DFT results

r²SCAN predicts that Mo1 O12 W3 [No. 107] has a median optical transition energy of 4.834 eV. r²SCAN gives Al1 Ga2 N2 P1 [No. 44] ((010) plane strained biaxially by -0.5%) a median optical transition energy of 6.372 eV, an elastic strain energy of 0.686 meV/atom and an average in-plane normal stress (+ tensile, − compressive) of -1.524 GPa. r²SCAN gives Se1 Sn1 Te1 [No. 24] a median optical transition energy of 4.157 eV. LAK predicts that PbFCl-type bismuth oxybromide ((001) plane strained biaxially by -4.5%) has a median optical transition energy of 6.698 eV. r²SCAN predicts that Cu2 Se3 Si1 [No. 9] ((100) plane strained biaxially by +4.5%) has a median optical transition energy of 3.106 eV, an elastic strain energy of 34.49 meV/atom and an average in-plane normal stress (+ tensile, − compressive) of 5.573 GPa. r²SCAN gives cubic lanthanum aluminate a median optical transition energy of 9.506 eV. MS1 gives F3 Sr1 Tl1 [No. 221] (in the unit cell of TlYbF$_3$) a median optical transition energy of 8.269 eV. mBJ gives magnesium boron nitride (Mg$_3$BN$_3$) [No. 123] (biaxially strained by +2% in the (001) plane, cell otherwise fixed) a median optical transition energy of 8.723 eV. GGA-PBEsol gives KTaF6 [R-3m] a median optical transition energy of 11.99 eV. G0W0+BSE gives lithium barium orthosilicate (Li$_2$BaSiO$_4$) [No. 121] ((100) plane strained biaxially by +2%) a median optical transition energy of 10.61 eV. GGA-PBEsol gives Ga4Al4P5As3 [Pmm2] (at 4 GPa) a median optical transition energy of 4.434 eV. HSE06+BSE gives F8 In1 Na5 [No. 82] a median optical transition energy of 11.72 eV. r²SCAN gives Ge2 Se8 Si1 Sn1 [No. 81] a median optical transition energy of 5.112 eV. DFT-LDA gives Ca1 Se4 Sr1 [No. 125] a median optical transition energy of 4.035 eV. TASK gives Ag1 Al2 Li1 Se8 Sn2 [No. 44] (+1.5% uniaxial strain parallel to [001]) a median optical transition energy of 5.832 eV. GGA-PBEsol gives Ga7P2As3Sb2 [Cm] (at 2 GPa) a median optical transition energy of 3.670 eV. rev-vdW-DF2 predicts that SeOCl2 [P21/m] (at 1.5 GPa) has a median optical transition energy of 4.508 eV. r²SCAN+D3(BJ) gives Bi3 Sb1 Se2 Te4 [No. 6] a median optical transition energy of 2.384 eV. EV93 predicts that Al4 As4 In1 Sb1 [No. 119] (at p = 8 GPa) has a median optical transition energy of 4.593 eV. HSE06+BSE gives In1 O3 Sn1 [No. 162] a median optical transition energy of 5.467 eV. r²SCAN gives Cu1 F1 S1 Sr1 [No. 129] (-1.2% uniaxial strain parallel to [001]) a median optical transition energy of 6.820 eV, an elastic strain energy of 0.626 meV/atom and a tension-positive uniaxial stress of -0.848 GPa. HSE06+BSE predicts that Hf1 Pt1 S3 Te1 [No. 156] has a median optical transition energy of 2.969 eV. r²SCAN gives Al2 F3 [No. 12] (in the unit cell of In$_2$F$_3$) a median optical transition energy of 1.452 eV. GGA-PBEsol gives Ge2TeS3 [C2] a median optical transition energy of 4.490 eV. r²SCAN predicts that bismuth arsenate (BiAsO$_4$) [No. 141] (in the unit cell of BiTaO$_4$) has a median optical transition energy of 6.675 eV. r²SCAN gives Br4 I2 K2 Ti1 [No. 12] (at p = 6 GPa) (remark: doubtful: two programs disagree under PBEsol) a median optical transition energy of 3.870 eV. AM05 gives antimony trifluoride (SbF$_3$) [No. 194] a median optical transition energy of 6.483 eV. SOGGA11 gives Ca1 Ge1 Mg1 [No. 189] (+0.8% uniaxial strain parallel to [0001]) a median optical transition energy of 2.240 eV, an elastic strain energy of 0.230 meV/atom and a tension-positive uniaxial stress of 0.630 GPa. GGA-PBEsol gives As1 B4 Bi1 Sb2 [No. 38] ((001) plane strained biaxially by -0.8%) a median optical transition energy of 4.572 eV, an elastic strain energy of 1.654 meV/atom and an average in-plane normal stress (+ tensile, − compressive) of -1.783 GPa. HSE06+BSE predicts that 2H-tungsten diselenide [No. 194] (sheared by +2.25% between the [1-100] and [11-20] axes) has a median optical transition energy of 3.917 eV. r²SCAN predicts that Al2 As3 In1 [No. 8] (Imm2-type ordering) has a median optical transition energy of 4.528 eV and an energy per atom referenced to the Cc atomic arrangement of 1.299 meV/atom. GGA-PBEsol predicts that Ge1 Pd1 S1 [No. 29] ((010) plane strained biaxially by +0.75%) has a median optical transition energy of 2.145 eV, an elastic strain energy of 1.494 meV/atom and an average in-plane normal stress (+ tensile, − compressive) of 2.003 GPa.